SrRuGa, thin (101)-oriented layer, about 8 Å thick (on the ordered crystal's own axes)
functional: GGA-PBEsol
unit cell dimension a: 4.544 Å
unit cell dimension b: 8.110 Å
average nearest-neighbor distance ⟨d_NN⟩: 2.602 Å
thickness d from the bottommost to the topmost atom: 6.619 Å

RbHS (R3m)
functional: GGA-PBEsol
unit cell dimension a: 5.153 Å
unit cell dimension c: 9.983 Å

cubic AlIn3As4 (No. 215), Ge(As), 1 in 16
functional: r²SCAN
unit cell dimension a: 5.998 Å
⟨d_NN⟩ (dopant site, 4-fold coordination): 2.566 Å
atomic volume change ΔΩ/Ω_0: 0.179 %

cubic TaC, Cr(Ta), 1 in 16
functional: r²SCAN
unit cell dimension a: 4.451 Å
⟨d_NN⟩ (dopant site, 6-fold coordination): 2.193 Å
atomic volume change ΔΩ/Ω_0: -0.757 %

monoclinic FrRbCu2Te2 (No. 8), Mn(Cu) (site 1 of 2), 1 in 12
functional: HSE
unit cell dimension a: 14.61 Å
unit cell dimension b: 4.464 Å
unit cell dimension c: 6.836 Å
⟨d_NN⟩ (dopant site, 5-fold coordination): 2.715 Å
atomic volume change ΔΩ/Ω_0: 1.316 %

trigonal TiMoCN (No. 143)
functional: r²SCAN
unit cell dimension a: 5.135 Å
unit cell dimension c: 5.694 Å

Na2PtSe2 (Cmc21), Pb substituting for Na (8-fold site), 1 in 12
functional: r²SCAN
unit cell dimension a: 3.724 Å
unit cell dimension b: 10.81 Å
unit cell dimension c: 11.32 Å
⟨d_NN⟩ (dopant site, 8-fold coordination): 3.164 Å
atomic volume change ΔΩ/Ω_0: 1.151 %

hexagonal Ti6Ga2P (No. 189), Hf(Ti) (12-fold site), 1 in 18
functional: r²SCAN
unit cell dimension a: 6.979 Å
unit cell dimension c: 3.435 Å
⟨d_NN⟩ (dopant site, 12-fold coordination): 2.884 Å
atomic volume change ΔΩ/Ω_0: 1.338 %

MgCdZn2O4 (Pm), N substituting for O (next to 2 Cd, 1 Mg and 1 Zn), 12.5% N
functional: r²SCAN
unit cell dimension a: 5.396 Å
unit cell dimension b: 3.260 Å
unit cell dimension c: 5.898 Å
⟨d_NN⟩ (dopant site, 4-fold coordination): 2.071 Å
atomic volume change ΔΩ/Ω_0: 0.651 %

LaPt3Al2 (Cmcm)
functional: r²SCAN
unit cell dimension a: 10.24 Å
unit cell dimension b: 8.172 Å
unit cell dimension c: 5.415 Å

Ga2SeTe2 (Cc)
functional: HSE
unit cell dimension a: 12.50 Å
unit cell dimension b: 7.111 Å
unit cell dimension c: 7.981 Å
density: 5.158 g/cc
average nearest-neighbor distance ⟨d_NN⟩: 2.475 Å
β (conventional cell): 120.7 °

mitrofanovite Pt3Te4 (R-3m), Se substituting for Te (site 2 of 2), 1 in 16
functional: r2SCAN+D3(BJ)
unit cell dimension a: 3.977 Å
unit cell dimension c: 35.84 Å
⟨d_NN⟩ (dopant site, 3-fold coordination): 2.583 Å
atomic volume change ΔΩ/Ω_0: -0.883 %

triclinic SnGe4Si (No. 1), Pb(Sn) (next to 2 Ge and 2 Si), 1 in 4
functional: r²SCAN
unit cell dimension a: 4.098 Å
unit cell dimension b: 7.115 Å
unit cell dimension c: 10.83 Å
⟨d_NN⟩ (dopant site, 4-fold coordination): 2.643 Å
atomic volume change ΔΩ/Ω_0: 0.755 %

monoclinic Li7Mn5O12 (No. 10), Fe(Mn) (site 1 of 3), 1 in 10
functional: GGA-PBEsol
remark: doubtful: the run may have ended in a false, metastable or unconverged electronic or spin state
unit cell dimension a: 4.884 Å
unit cell dimension b: 8.463 Å
unit cell dimension c: 5.021 Å
⟨d_NN⟩ (dopant site, 6-fold coordination): 2.059 Å
atomic volume change ΔΩ/Ω_0: 1.057 %

monoclinic Ti2Ta2Ge3Si5 (No. 5), In(Si) (next to 4 Ge, 5 Si, 3 Ta and 2 Ti), 1 in 10
functional: r²SCAN
unit cell dimension a: 8.747 Å
unit cell dimension b: 8.494 Å
unit cell dimension c: 4.922 Å
⟨d_NN⟩ (dopant site, 14-fold coordination): 2.937 Å
atomic volume change ΔΩ/Ω_0: 2.777 %

monoclinic Zn7S5Te2 (No. 8), I(Te) (site 2 of 2), 25% I
functional: r²SCAN
unit cell dimension a: 17.24 Å
unit cell dimension b: 3.983 Å
unit cell dimension c: 9.792 Å
⟨d_NN⟩ (dopant site, 4-fold coordination): 2.802 Å
atomic volume change ΔΩ/Ω_0: 1.917 %

tetragonal YRu2Ga2B (No. 123)
functional: r²SCAN
unit cell dimension a: 4.158 Å
unit cell dimension c: 5.411 Å

Mg2Rh5CoB2 (P4/mbm), Cu substituting for Mg, 1 in 8
functional: r²SCAN
unit cell dimension a: 9.303 Å
unit cell dimension c: 2.891 Å
⟨d_NN⟩ (dopant site, 15-fold coordination): 2.803 Å
atomic volume change ΔΩ/Ω_0: -0.592 %

orthorhombic Ge3Si (No. 59)
functional: r²SCAN
unit cell dimension a: 3.970 Å
unit cell dimension b: 7.939 Å
unit cell dimension c: 5.595 Å

trigonal HfNiAuAl (No. 164)
functional: r²SCAN
unit cell dimension a: 4.241 Å
unit cell dimension c: 8.338 Å

chalcopyrite AgAlSe2, O(Se), 1 in 16
functional: HSE
unit cell dimension a: 6.026 Å
unit cell dimension c: 10.80 Å
⟨d_NN⟩ (dopant site, 4-fold coordination): 2.553 Å
atomic volume change ΔΩ/Ω_0: -1.203 %

trigonal Pb5CdS6 (No. 164), Cu(Cd), 1 in 4
functional: r²SCAN
unit cell dimension a: 4.144 Å
unit cell dimension c: 20.52 Å
⟨d_NN⟩ (dopant site, 6-fold coordination): 2.792 Å
atomic volume change ΔΩ/Ω_0: -0.215 %

tetragonal Ir3Rh2 (No. 139), Co(Rh), 1 in 10
functional: r²SCAN
unit cell dimension a: 2.699 Å
unit cell dimension c: 19.12 Å
⟨d_NN⟩ (dopant site, 12-fold coordination): 2.691 Å
atomic volume change ΔΩ/Ω_0: -0.566 %

chalcopyrite CuGaTe2 (No. 122), Ag(Cu), 1 in 10
functional: r²SCAN
unit cell dimension a: 6.057 Å
unit cell dimension c: 12.06 Å
⟨d_NN⟩ (dopant site, 4-fold coordination): 2.742 Å
atomic volume change ΔΩ/Ω_0: 1.198 %

trigonal Mg3Zn5S5Se3 (No. 156), Te(Se) (site 3 of 3), 1 in 12
functional: r²SCAN
unit cell dimension a: 3.969 Å
unit cell dimension c: 25.90 Å
⟨d_NN⟩ (dopant site, 4-fold coordination): 2.567 Å
atomic volume change ΔΩ/Ω_0: 0.804 %

tetragonal MnCuIn2 (No. 123)
functional: GGA-PBEsol
unit cell dimension a: 2.994 Å
unit cell dimension c: 3.668 Å
density: 8.794 g/cc
average nearest-neighbor distance ⟨d_NN⟩: 2.801 Å
mean Mn–neighbor distance (12 nearest neighbors): 2.865 Å
mean Cu–neighbor distance (12 nearest neighbors): 2.865 Å

rhombohedral Ba4PtO6 (No. 167)
functional: r²SCAN
unit cell dimension a: 10.24 Å
unit cell dimension c: 12.70 Å
lab value: a = 10.21, c = 12.617 Å (K4CdCl6 type)

orthorhombic LaAuPb (No. 36), Y(La), 1 in 8
functional: GGA-PBEsol
unit cell dimension a: 4.830 Å
unit cell dimension b: 8.366 Å
unit cell dimension c: 7.733 Å
⟨d_NN⟩ (dopant site, 14-fold coordination): 3.453 Å
atomic volume change ΔΩ/Ω_0: -0.999 %

defect chalcopyrite HgAl2S4, Ge(Al) (site 2 of 2), 1 in 16
functional: r²SCAN
unit cell dimension a: 5.580 Å
unit cell dimension c: 10.28 Å
⟨d_NN⟩ (dopant site, 4-fold coordination): 2.401 Å
atomic volume change ΔΩ/Ω_0: 0.405 %

tetragonal Ru5Pt4 (No. 139)
functional: r²SCAN
unit cell dimension a: 8.178 Å
unit cell dimension c: 3.839 Å

tetragonal Ba2CuGa3Ge4 (No. 115)
functional: r²SCAN
unit cell dimension a: 4.643 Å
unit cell dimension c: 10.21 Å

trigonal ScGa4AlN6 (No. 156)
functional: HSE
unit cell dimension a: 3.218 Å
unit cell dimension c: 15.66 Å